Simulation summary

Q: What does DD-PBE0 on HSE06 geometries give for the Zr$_{Al}$-S$_{N}$ complex in AlN (charge +1, spin 1/2, about Cs symmetry, nucleus: S with 3 Al at 2.20 Å and 1 Zr at 2.44 Å, part of the defect, 2.44 Å from the atom with the most spin) (remark: the isotropic part lacks core polarization)?
A: The isotropic ³³S hyperfine coupling a is -10.5 MHz and the axial ³³S hyperfine coupling b (A∥ = a + 2b) is -0.83 MHz.

Q: What does PBEsol on HSE06 geometries give for S on O's site in monoclinic ZrO2 in P21/c (charge +3, spin 1/2, on the O site with 3 Zr at a mean 2.09 Å, about C1 symmetry, nucleus: S with 1 O at 1.64 Å and 4 Zr at 2.52 to 3.09 Å, part of the defect and with the most spin) (remark: this charge is never the stable one; the isotropic part lacks core polarization)?
A: The isotropic ³³S hyperfine coupling a is 86.9 MHz and the axial ³³S hyperfine coupling b (A∥ = a + 2b) is 51.4 MHz.

Task: estimate the PBEsol on HSE06 geometries result for Mg on C's site next to S on C's site in C in Fd-3m (charge +1, spin 1/2, about C3v symmetry, nucleus: S with 3 C at 1.75 Å and 1 Mg at 2.16 Å, part of the defect, 2.52 Å from the atom with the most spin) (remark: the isotropic part lacks core polarization).
Answer: isotropic ³³S hyperfine coupling a 246 MHz and axial ³³S hyperfine coupling b (A∥ = a + 2b) 13.7 MHz

Task: estimate the DD-PBE0 on HSE06 geometries result for the v$_{Ga}$-S$_{N}$ complex in GaN (charge +1, spin 3/2, about C3v symmetry, nucleus: S with 3 Ga at 2.29 Å, part of the defect, 3.04 Å from the atom with the most spin) (remark: the ground state is unsure; the isotropic part lacks core polarization).
Answer: isotropic ³³S hyperfine coupling a 25.3 MHz and axial ³³S hyperfine coupling b (A∥ = a + 2b) 2.27 MHz

Q: What does r2SCAN on HSE06 geometries give for N on As's site next to S on As's site in zinc-blende GaAs in F-43m (charge 0, spin 1/2, about Cs symmetry, nucleus: S with 4 Ga at 2.42 to 2.72 Å, part of the defect, 2.72 Å from the atom with the most spin) (remark: this charge is never the stable one; probably depends on the cell's size; the isotropic part lacks core polarization)?
A: The isotropic ³³S hyperfine coupling a is 70.3 MHz and the axial ³³S hyperfine coupling b (A∥ = a + 2b) is 2.44 MHz.

Q: What does r2SCAN on HSE06 geometries give for the S$_{C}$-S$_{C}$ complex in 4H-SiC in P6$_3$mc (4H polytype, charge +1, spin 1/2, on the hexagonal site of C and the quasi-cubic site of C, about Cs symmetry, nucleus: S with 4 Si at 2.17 to 2.55 Å, part of the defect, 3.36 Å from the atom with the most spin) (remark: the isotropic part lacks core polarization)?
A: The isotropic ³³S hyperfine coupling a is 3.92 MHz and the axial ³³S hyperfine coupling b (A∥ = a + 2b) is 0.11 MHz.

Task: estimate the PBEsol on HSE06 geometries result for the Cu$_{i}$-S$_{O}$ complex in monoclinic HfO$_2$ in P2$_1$/c (charge +2, spin 1/2, on the O site with 3 Hf at a mean 2.08 Å, about C1 symmetry, nucleus: S with 1 Cu at 2.25 Å and 3 Hf at 2.40 to 2.49 Å, part of the defect, 2.25 Å from the atom with the most spin) (remark: the isotropic part lacks core polarization).
Answer: isotropic ³³S hyperfine coupling a 5.62 MHz and axial ³³S hyperfine coupling b (A∥ = a + 2b) 18.6 MHz

Task: estimate the HSE result for the S$_{O}$-Ge$_{Si}$ complex in α-quartz SiO$_2$ (charge +1, spin 1/2, about C1 symmetry, nucleus: S with 1 Si at 2.18 Å and 1 Ge at 2.25 Å, part of the defect and with the most spin) (remark: the isotropic part lacks core polarization).
Answer: isotropic ³³S hyperfine coupling a 23.2 MHz and axial ³³S hyperfine coupling b (A∥ = a + 2b) 83.1 MHz